[RPBE//r²SCAN+rVV10] (101) face of α-cristobalite SiO2 carrying 4.9 NH2 per nm², etch step (*O)2SiF2 + HF(g) + HF(g) → (*O)SiF3 + *OH + HF(g) (HF breaking the Si-O back bond, with a second HF as the proton's relay; once the site has reacted with 1 HF), 1.63 nm² supercell (remark: r2SCAN+rVV10 missed its lab check on barriers; a higher saddle may lie on the way; the surface is metastable, as it has a lower form): activation barrier (from the adsorbed state) = 1.64 eV, transition-state energy (relative to the separated reactants) = 0.98 eV, reverse barrier (from the adsorbed products) = 0.92 eV
[r²SCAN+rVV10] otherwise Cl-terminated Si(001)-(2×1), reaction GeH3SiH3(g) → GeH3* + SiH3* (dissociative adsorption) at the two atoms of one dimer (bare Si and bare Si), 2.36 nm² surface cell (remark: this method missed its lab check on barriers; a lower path may exist): activation barrier (from the adsorbed state) = 0.88 eV, transition-state energy (relative to the separated reactants) = 0.09 eV, reverse barrier = 2.75 eV
[rev-vdW-DF2//r²SCAN+rVV10] hydroxylated m-HfO2(-111) (2.3 terminal OH nm⁻², 2.3 bridging OH nm⁻²), reaction O-H* + Cu(acac)2 → O-Cu(acac)* + Hacac (first ligand exchange), surface cell area 1.31 nm² (remark: r2SCAN+rVV10 missed its lab check on barriers; a higher saddle may lie on the way; a lower path may exist; crowded by its periodic images): activation barrier (from the adsorbed state) = 1.19 eV, transition-state energy (relative to the separated reactants) = -0.67 eV, reverse barrier (from the adsorbed products) = 0.20 eV
[rev-vdW-DF2//r²SCAN+rVV10] bare TiO2 anatase (101), reaction MeOH → OMe* + H* (dissociative adsorption), 1.16 nm² surface cell (remark: r2SCAN+rVV10 missed its lab check on barriers): activation barrier (from the adsorbed state) = 0.57 eV, transition-state energy (relative to the separated reactants) = -0.47 eV, reverse barrier = 0.33 eV
[r²SCAN+rVV10] Si0.5Ge0.5(100)-(2×1), with one H on each dimer atom, etch step (*GeH)(*Si)2Si(OH) + H2O(g) → (*GeH)(*Si)Si(OH)2 + *SiH (H2O breaking the Si-Si back bond), at the Si that starts bonded to O at 1.66, Si at 2.35, Si at 2.36 and Ge at 2.47 Å, whose 2.36 Å bond breaks, 1.22 nm² cell (remark: this method missed its lab check on barriers; one random arrangement of the alloy): activation barrier (from the adsorbed state) = 1.56 eV, transition-state energy (relative to the separated reactants) = 1.05 eV, reverse barrier = 1.55 eV
[rev-vdW-DF2//r²SCAN+rVV10] Ge(100)-(2×1), with one H on each dimer atom, reaction Ge-H* + SiH2Cl2 → Ge-SiH2Cl* + HCl (ligand exchange on a hydrogen-ended surface), 1.28 nm² cell (remark: not checked against measurements): activation barrier (from the adsorbed state) = 1.52 eV, transition-state energy (relative to the separated reactants) = 1.26 eV, reverse barrier (from the adsorbed products) = 1.01 eV, overall barrier (largest rise from any state to a later one, desorption included) = 1.52 eV
[RPBE//r²SCAN+rVV10] hydroxylated hexagonal La2O3(0001), with 10.0 OH per nm², reaction O-Zr(NEtMe)3* + H2O → O-Zr(NEtMe)2(OH)* + HNEtMe (co-reactant's ligand exchange; following O-H* + Zr(NEtMe)4 → O-Zr(NEtMe)3* + HNEtMe; the grafted Zr is bonded to one O and one OH of the surface), 1.20 nm² cell (remark: r2SCAN+rVV10 missed its lab check on barriers; a higher saddle may lie on the way; the barrier may be largely the molecule's release from another site; the saddle covers only a later part of the step): activation barrier (from the adsorbed state) = 0.50 eV, transition-state energy (relative to the separated reactants) = 0.25 eV, overall barrier (largest rise from any state to a later one, desorption included) = 0.50 eV
[RPBE//r²SCAN+rVV10] pristine monoclinic ZrO2(001), etch step PF3(g) → F (on 2 Zr) + PF2 (on 1 O and 1 Zr), with the surface's Zr-O parted (PF3 breaking its P-F bond), surface unit cell of 1.07 nm² (remark: not checked against measurements; the surface is metastable, as it has a lower form): activation barrier (from the adsorbed state) = 0.16 eV, transition-state energy (relative to the separated reactants) = 0.33 eV, reverse barrier = 2.18 eV, overall barrier (largest rise from any state to a later one) = 0.33 eV
[r²SCAN+rVV10] hydroxylated wurtzite ZnO(10-10), with 3.0 terminal OH, 3.0 bridging OH and 3.0 H2O per nm², etch step *Zn + *OH + HI(g) → *Zn-I + H2O(g) (HI turning OH into H2O), 1.34 nm² cell (remark: not checked against measurements; no saddle was found; the barrier from the intact adsorbed state is unknown): activation barrier (from the start of the path) = 0.00 eV, overall barrier (largest rise from any state to a later one, desorption included) = 0.15 eV